Calculated properties

DD-RSH-CAM gives a substitutional Ag impurity at the Ga site in gallium(III) arsenide (GaAs) (remark: a further charge may be stable) a highest stable charge of 0.00 e and a lowest stable charge of -2 e.
DD-RSH-CAM predicts that a substitutional Ce impurity at the Zr site in m-zirconium dioxide (remark: the carriers may be the host's own; a charge may not be stable; not checked against measurements) has a highest stable charge of 2 e.
r²SCAN with HSE06 band edges gives the W interstitial in germanium (Ge) (remark: a lower state may be missing; this method missed its lab check) a highest stable charge of 1 e and a lowest stable charge of 0.00 e.
DD-RSH-CAM predicts that Cu on Ba's site in tetragonal BaTiO3 in P4mm (remark: the perfect host is probably unstable at 0 K; this method missed its lab check) has a highest stable charge of 1 e and a lowest stable charge of -1 e.
DD-RSH-CAM predicts that Bi on Zn's site in Zn2SnO4 in P4122 (on the 4c site with 4 O neighbours at a mean 1.99 Å) (remark: a further charge may be stable; the carriers may be the host's own; a charge may not be stable) has a highest stable charge of 3 e.
HSE predicts that the F interstitial in monoclinic gallium(III) oxide (remark: a lower state may be missing; the guest may have taken a host atom's site; the carriers may be the host's own; a charge may not be stable; this method missed its lab check) has a highest stable charge of 3 e.
DD-RSH-CAM predicts that a substitutional Ga impurity at the Nb site in B-niobium(V) oxide in C2/c, monoclinic (remark: a further charge may be stable) has a highest stable charge of 0.00 e and a lowest stable charge of -2 e.
r²SCAN with HSE06 band edges gives a substitutional Sn impurity at the C site in zinc-blende silicon carbide a highest stable charge of 3 e and a lowest stable charge of 0.00 e.
r²SCAN with HSE06 band edges gives a substitutional La impurity at the Al site in aluminum arsenide (AlAs) a highest stable charge of 1 e and a lowest stable charge of 0.00 e.
r²SCAN with HSE06 band edges gives substitutional Se in diamond (carbon) a highest stable charge of 2 e and a lowest stable charge of -1 e.
DD-RSH-CAM gives a substitutional Sb impurity at the Zn site in indium gallium zinc oxide (ZnInGaO4) in R3m, rhombohedral (remark: a further charge may be stable) a highest stable charge of 3 e and a lowest stable charge of 0.00 e.
r²SCAN with HSE06 band edges gives a substitutional Mg impurity at the Si site in zinc-blende Ge0.5Si0.5 (remark: a charge may not be stable) a highest stable charge of 0.00 e.
r²SCAN with HSE06 band edges gives a substitutional B impurity at the Al site in aluminum nitride (AlN) a highest stable charge of 1 e and a lowest stable charge of 0.00 e.
dielectric-dependent range-separated hybrid r²SCAN predicts that substitutional Y on the Se site in freestanding 1T-PtSe2 monolayer has a highest stable charge of 1 e and a lowest stable charge of -1 e.
r²SCAN+rVV10 with HSE06 band edges predicts that a substitutional Fe impurity at the Mo site in 3R-molybdenum disulphide (remark: a further charge may be stable; this method missed its lab check) has a highest stable charge of 1 e.
r²SCAN+rVV10 with HSE06 band edges predicts that Zn on W's site in 2H-WSe2 in P63/mmc (remark: a charge may not be stable) has a highest stable charge of 1 e.